DFT (r2SCAN) gives GaAlIn8P6As4 [C2] an average volume per atom of 26 Å³ per atom.
DFT (r2SCAN) gives In2AlP2As [Cm] (on the lattice of In2GaP2As) a bulk modulus B of 71 GPa.
PET-OMat-S (machine-learned potential) predicts that Ga2SbAs [Cm] (Cm site ordering, fraction of unlike pairs = 54%) has an E_form of -0.2 eV atom⁻¹.
optB86b-vdW predicts that AuLiH2S2 [Pm] has an average volume per atom of 16 Å³ per atom.